When MgCd3Te4 (I-42m) (+0.75% biaxial strain in the (110) plane) is calculated with HSE06, the a is 6.538 Å, the unit-cell parameter c is 13.18 Å, the crystal density is 5.143 g/cc, the nearest-neighbor distance averaged over all atoms is 2.820 Å, the shortest bond length from Cd to its first coordination sphere is 2.846 Å and the first-shell Cd bond distance (max.) is 2.854 Å.

We ran r²SCAN on Ta₈Nb₂Ni intermetallic (C2/m, monoclinic) and found that its volume is 17.4 Å^3/atom.

We ran r2SCAN+D3(BJ) on MoW₃S₃Se₅ (P3m1, trigonal) and found that its theoretical smallest valence-to-conduction band gap at the same k-point is 0.305 eV.

When Pb₂TaO₄ (lead tantalum oxide) (I4/mmm, tetragonal) is calculated with r²SCAN, the mean density of states in a window of roughly ±0.2 eV centred on E_F is 0.391 states/eV per atom.